formula & space group & case & functional & result \\
\hline
InGa3Se6 & P1 & - & r2SCAN+rVV10 & mean atomic volume 25.7 A^3/atom \\
alpha-MoSi$_2$ & I4/mmm & - & r2SCAN & net magnetization 0.00 μ_B/atom \\
BeB$_{10}$C$_4$ & C2 & - & r2SCAN & shear elastic modulus 215 GPa; Young's modulus of elasticity 491 GPa \\
GaZnMn$_6$Nb$_6$Si$_4$(2$\bar{1}$$\bar{1}$1) slab & P3 & - & r2SCAN & surface energy per unit area 2.36 J m-2 \\
TiEuPrO$_4$ & Pc & - & r2SCAN+U & heat of formation -3.37 eV per atom \\
RuTiSrKO$_6$ & F$\bar{4}$3m & - & r2SCAN+U & net magnetization 0.00 μ_B/atom \\
Cd5MnO4(OH)7F2 & P3m1 & (0001) surface, no spin & r2SCAN+rVV10 & surface energy per unit area 0.42 J m-2 \\
Sc$_3$Se$_3$S & Amm2 & - & r2SCAN+rVV10 & calculated density 4.43 g/cm³; signed distance to the hull of all other phases (positive above) 5 meV/atom; cohesive energy of the solid 5.45 eV per atom; total DOS at the Fermi energy 0.29 per eV per atom \\